Calculated properties

Task: estimate the WC result for Ga3PAsSb (#44) (remark: doubtful: the gap is so narrow that the bands may be crossed or inverted).
Answer: calculated direct band gap 0.020 eV

Q: What does rev-vdW-DF2 give for the (11-20) face of ordered InP0.6As0.4 (#160) (8.4 Å film)?
A: The electron affinity is 4.2 eV.

Q: What does LDA give for a 2D sheet of MoSeTe (#160) (1 layer) (remark: doubtful)?
A: The electron affinity is 4.2 eV.

Task: estimate the GGA-PBEsol result for Zr_Nb (site 2 of 2) in ordered Ta0.25Nb0.75P (#5) (1 in 12) (remark: doubtful).
Answer: calculated HOMO-LUMO energy gap ΔE_HL 0.000 eV

Q: What does r²SCAN+rVV10 give for neutral V_Ag in AgBiS2 (silver bismuth disulfide) (#166) (28-atom cell, from the pure elements) (remark: doubtful: it includes the strain energy of another functional's geometry)?
A: The formation energy E_f is 0.4 eV.

Task: estimate the GGA-PBE result for the (11-20) face of MnZn4Se5 (#160) (4.1 Å film).
Answer: surface energy per unit area 0.3 J/m2

Task: estimate the LDA result for the (010) face of ordered AlP0.25As0.5Sb0.25 (#8) (10.2 Å film).
Answer: IP 5.4 eV

Q: What does r²SCAN+D3(BJ) give for a 2D sheet of ordered GaSe0.75S0.25 (#8) (4 layers)?
A: The calculated band gap E_g is 1.8 eV.

Q: What does r²SCAN give for Ge_Ga in Hf2GaSb3 (#115) (1 in 4)?
A: The electronic DOS in a window of about ±0.4 eV centered on the Fermi energy is 0.339 states/eV per atom.

Q: What does r²SCAN give for the (11-20) face of ordered In0.6Ga0.4P0.4As0.6 (#160) (6.2 Å film)?
A: The electron affinity is 4.6 eV.

Q: What does PET-OMAD-S (machine-learned potential) give for Al3BAs4 (#160)?
A: The volume is 21 Å^3/atom.

Experiment gives AlN (P63mc) a formation enthalpy of -76.1 kcal/mol, or -1.65 eV/atom (298 K, dissociation pressure).
Q: What does GGA-PBEsol give for wurtzite aluminium nitride (remark: doubtful: it includes the strain energy of another functional's geometry)?
A: The E_f is -1.4 eV per atom.

Q: What does GGA-PBEsol give for neutral Sb_In in InAuSb2 (#156) (36-atom cell, from the pure elements)?
A: The formation energy E_f is -0.2 eV.

In the lab, TiO2 (phase not stated) shows an ionisation energy of 7.3 eV.
Task: estimate the PBEsol+U result for the (10-11) face of TiO2 (titania) (#180) (3.9 Å film).
Answer: IP 7.3 eV

Task: estimate the LDA result for Hf3S5Se (#146).
Answer: electron effective mass 0.54 m₀

Task: estimate the LDA result for the (100) face of InCl (indium monochloride) (#63) (6.4 Å film) (remark: doubtful: it includes the strain energy of another functional's geometry).
Answer: surface energy per unit area 0.3 J/m2

Q: What does GGA-PBE give for the (11-20) face of NbSiC2 (#160) (9.6 Å film) (remark: doubtful: it includes the strain energy of another functional's geometry)?
A: The surface energy per unit area is 1.7 J/m2.

Q: What does GGA-PBE give for TiNbSi4 (#22)?
A: The electronic DOS in a window of about ±0.4 eV centered on the Fermi energy is 0.280 states/eV per atom.

Q: What does LDA give for ordered Si0.75Ge0.25O2 (#12)?
A: The volume is 8 Å^3/atom.

Q: What does GGA-PBEsol give for ScBr2Cl (#6)?
A: The θ_D^el is 150.6 K.

Q: What does LDA give for the (100) surface of rock-salt GeTe (Fm-3m) (6.0 Å film)?
A: The ⟨d_NN⟩ is 2.682 Å, the geometric slab thickness excluding atomic radii is 3.037 Å and the min. internuclear distance is 2.682 Å.

Task: estimate the GGA-PBEsol result for Fe2CoNiB2 (Fmm2) (remark: doubtful: it includes the strain energy of another functional's geometry).
Answer: E_f -0.3 eV per atom

Task: estimate the GGA-PBE result for neutral N_i in Ta2Si (ditantalum silicide) (#140) (24-atom cell).
Answer: electronic DOS in a window of about ±0.4 eV centered on the Fermi energy 0.557 states/eV per atom

Task: estimate the GGA-PBE result for SnZn2O3 (#8).
Answer: volume 15 Å^3/atom